Comparing methods with experiment: density

### Cs2CdSn3Se8 (P212121)
| source | value | notes |
|---|---|---|
| r²SCAN+rVV10 | 4.85 g/cm³ | calculated |
| lab | 4.845 g/cm³ | orthorhombic, calculated from X-ray cell |

### FeTaTe4 (C2/m)
| source | value | notes |
|---|---|---|
| r²SCAN+rVV10 | 8.07 g/cm³ | calculated |
| lab | 8.461 g/cm³ | α, single crystal, 95 K, single-crystal X-ray diffraction |
| lab | 8.427 g/cm³ | α, single crystal, 85 K, single-crystal X-ray diffraction |
| lab | 8.358 g/cm³ | α, single crystal, 295 K, single-crystal X-ray diffraction |

### rock-salt CaO (Fm-3m)
| source | value | notes |
|---|---|---|
| PBE0 | 3.37 g/cm³ | calculated |
| DFT (LDA) | 3.544 g/cm³ | calculated |
| r²SCANh | 3.39 g/cm³ | calculated |
| r²SCAN+U | 3.38 g/cm³ | calculated |
| DFT-PBEsol | 3.419 g/cm³ | calculated |
| DFT (r2SCAN) | 3.38 g/cm³ | calculated |
| DFT-PBE | 3.287 g/cm³ | calculated |
| r²SCAN0 | 3.41 g/cm³ | calculated |
| lab | 3.346 g/cm³ | lime, from cell volume |
| lab | 3.4 g/cm³ | lime, cubic |
| lab | 3.32 g/cm³ | lime, cubic |
| lab | 3.3 g/cm³ | lime, cubic |

### Ni2P (P-62m)
| source | value | notes |
|---|---|---|
| DFT-PBEsol | 7.627 g/cm³ | calculated |
| r²SCAN+rVV10 | 7.61 g/cm³ | calculated |
| DFT-PBE | 7.33 g/cm³ | calculated |
| DFT (r2SCAN) | 7.54 g/cm³ | calculated |
| lab | 7.33 g/cm³ | hexagonal, theoretical density |

### Cu2S (P21/c)
| source | value | notes |
|---|---|---|
| r²SCAN+rVV10 | 6.08 g/cm³ | calculated |
| lab | 5.6 g/cm³ | chalcocite, monoclinic |
| lab | 5.8 g/cm³ | chalcocite |
| lab | 5.7 g/cm³ | chalcocite, monoclinic |

### Ti2AlN (P63/mmc)
| source | value | notes |
|---|---|---|
| OFR2 | 4.39 g/cm³ | calculated |
| hybrid DFT (HSE06) | 4.41 g/cm³ | calculated |
| DFT-PBE | 4.287 g/cm³ | calculated |
| DFT-PBEsol | 4.411 g/cm³ | calculated |
| DFT (r2SCAN) | 4.345 g/cm³ | calculated |
| r²SCAN+rVV10 | 4.37 g/cm³ | calculated |
| lab | 4.29 g/cm³ | H phase, from X-ray lattice parameters |
| lab | 4.31 g/cm³ | hexagonal H phase, 298 K, calculated from lattice parameters |
| lab | 4.25 g/cm³ | 211 MAX phase |
| lab | 4.3 g/cm³ | - |

### orthorhombic Na2CrO4
| source | value | notes |
|---|---|---|
| PBE+U | 2.68 g/cm³ | calculated |
| DFT-PBE | 2.68 g/cm³ | calculated |
| revTPSS | 2.73 g/cm³ | calculated |
| lab | 2.723 g/cm³ | orthorhombic, 298 K |

### UO2(O2)·4H2O (C2/c)
| source | value | notes |
|---|---|---|
| DFT (r2SCAN) | 3.74 g/cm³ | calculated |
| r²SCAN+rVV10 | 3.9 g/cm³ | calculated |
| lab | 3.64 g/cm³ | studtite, calculated from lattice constants, X-ray cell |
| lab | 3.58 g/cm³ | studtite, synthetic, measured specific gravity |

### olivine Mn2GeS4
| source | value | notes |
|---|---|---|
| DFT (r2SCAN) | 3.64 g/cm³ | calculated |
| r²SCAN+rVV10 | 3.7 g/cm³ | calculated |
| lab | 3.56 g/cm³ | orthorhombic, experimental |
| lab | 3.59 g/cm³ | olivine, X-ray density |

### α-Pb3O2(SO4)
| source | value | notes |
|---|---|---|
| DFT (r2SCAN) | 7.5 g/cm³ | calculated |
| r²SCAN+rVV10 | 7.77 g/cm³ | calculated |
| rev-vdW-DF2 | 7.53 g/cm³ | calculated |
| lab | 7.63 g/cm³ | β, monoclinic, calculated from X-ray cell |
| lab | 7.6 g/cm³ | β, monoclinic |

### Cu3SbS3 (P21/c)
| source | value | notes |
|---|---|---|
| DFT (r2SCAN) | 5.09 g/cm³ | calculated |
| lab | 5.1 g/cm³ | skinnerite, calculated from X-ray cell |
| lab | 5.07 g/cm³ | skinnerite, monoclinic, single crystal |

### monoclinic AgO
| source | value | notes |
|---|---|---|
| DFT-PBE | 7.16 g/cm³ | calculated |
| DFT (r2SCAN) | 7.6 g/cm³ | calculated |
| DFT-PBEsol | 7.75 g/cm³ | calculated |
| r²SCANh | 7.6 g/cm³ | calculated |
| DFT (LDA) | 8.089 g/cm³ | calculated |
| hybrid DFT (HSE06) | 7.35 g/cm³ | calculated |
| r²SCAN+U | 7.6 g/cm³ | calculated |
| lab | 7.483 g/cm³ | 298 K |

### Ba7Al4Sb9 (Pmmn)
| source | value | notes |
|---|---|---|
| r²SCAN+rVV10 | 5.09 g/cm³ | calculated |
| lab | 5.14 g/cm³ | orthorhombic, calculated from the unit cell, X-ray diffraction |

### hurlbutite (CaBe2(PO4)2)
| source | value | notes |
|---|---|---|
| DFT (r2SCAN) | 2.9 g/cm³ | calculated |
| lab | 2.88 g/cm³ | hurlbutite, X-ray cell |
| lab | 2.877 g/cm³ | hurlbutite |
| lab | 2.9 g/cm³ | hurlbutite, single crystal |
| lab | 2.899 g/cm³ | hurlbutite, single crystal, from X-ray cell |

### fcc Ir (Fm-3m)
| source | value | notes |
|---|---|---|
| r²SCAN+rVV10 | 22.67 g/cm³ | calculated |
| DFT-PBEsol | 22.7 g/cm³ | calculated |
| DFT (LDA) | 22.83 g/cm³ | calculated |
| DFT-PBE | 22 g/cm³ | calculated |
| DFT (r2SCAN) | 22.47 g/cm³ | calculated |
| lab | 22.5 g/cm³ | cubic |
| lab | 22420 kg/m³, or 22.42 g/cm³ | fcc, 290 K |
| lab | 22.41 g/cm³ | specific gravity relative to water |

### Na2Zn3(SeO3)4·2H2O (C2/c)
| source | value | notes |
|---|---|---|
| r²SCAN+rVV10 | 3.83 g/cm³ | calculated |
| lab | 3.589 g/cm³ | calculated from X-ray cell |